Calculated properties

PBEsol gives a neutral N vacancy (V_N) (site 4 of 6) in TaW₂N₃ (P3m1, No. 156) (periodic cell with 48 atoms) a density of electronic states g(E) within roughly 0.4 eV on either side of the Fermi level of 0.551 states/eV per atom.
HSE06 predicts that Ga₃AlP₄ (C222₁, No. 20) has a computed largest spacing between adjacent energy levels near the Fermi level of 2.294 eV and a computed energy gap between occupied and unoccupied states of 2.294 eV.
HISS gives IrNiGe₂Si₂ (R3̄m, No. 166) a density of electronic states g(E) within roughly 0.4 eV on either side of the Fermi level of 0.213 states/eV per atom.
r2SCAN+D3(BJ)-ATM predicts that the (101) surface of Ca3Ga2O6 (I4/mmm) (7.4 Å film) has an E_vac − E_VBM of 5.61 eV.
rev-vdW-DF2 gives a neutral Ge-on-Zn antisite (site 3 of 3) in Ir6Zn5Ge (Cmmm) (36-atom cell, from the pure elements) (remark: doubtful: it includes the strain energy of another functional's geometry) a formation enthalpy of -0.25 eV.
HSE06 predicts that the (100) facet of Na₄GaI₅ (C2/m, No. 12) (13.1 Å thick) has a computed E_g^dir of 3.669 eV.
r2SCAN gives Zr₄Pd₄SnGeSi₂ (Pm, No. 6) a computed energy band gap of 0.70 eV.
HSEsol predicts that Zr₄CN₃ (P4/mmm, No. 123) has a density of electronic states g(E) within roughly 0.2 eV on either side of the Fermi level of 0.255 states/eV per atom.
r2SCAN gives the (101̄1) facet of CoNi₄ (R3̄m, No. 166) (8.5 Å thick) a work function of 4.59 eV.
HSEsol predicts that the (100) surface of HfTiCu (P4/nmm) (7.6 Å film) has a work function of 3.42 eV.
HSEsol gives a slab cut parallel to the (001) plane of ZrNb₂Mo₂ (approximately 9 Å thick, indexed in the ordered unit cell, with Ta on the outermost Mo sites) a density of electronic states g(E) within roughly 0.2 eV on either side of the Fermi level of 0.941 states/eV per atom.
PBEsol gives a neutral Te vacancy (V_Te) in Cs₂TeCl₄I₂ (I4/mmm, No. 139) (36-atom host supercell, chemical potentials taken from the elemental phases) a formation enthalpy of 4.72 eV.
PET-OMat-S (machine-learned potential) predicts that Bi3PS3 (P21/m) (remark: without LO-TO splitting) has a highest-frequency Γ mode without LO–TO splitting of 303 cm-1.
HSE06 predicts that C substituting for N (site 3 of 5) in YSc7N8 (P4/mmm) (6.25% C) (remark: doubtful) has a total spin moment m_s of the cell of 0.333 μ_B and a largest local magnetic moment (spin contribution) of 0.158 μ_B.
WC predicts that V₂CGe (R3m, No. 160) has a density of electronic states g(E) within roughly 0.4 eV on either side of the Fermi level of 0.680 states/eV per atom.
PBEsol gives a slab cut parallel to the (110) plane of ErZn (ca. 7 Å thick, outermost erbium exchanged for yttrium) a ⟨d_NN⟩ of 2.987 Å, a thickness excluding van der Waals radii of 4.865 Å and a d_NN between a substituted site and the rest of the film of 2.998 Å.